Calculated properties

We ran HSE on LiWMoO3(PO4)2 (space group Cm) and found that its magnitude of the largest Mo magnetic moment within atomic spheres is 0.40 μ_B. When TlCaFeCl₅ (space group C2/c, #15) is calculated with HSE, the magnitude of the largest Fe magnetic moment within atomic spheres is 3.52 μ_B.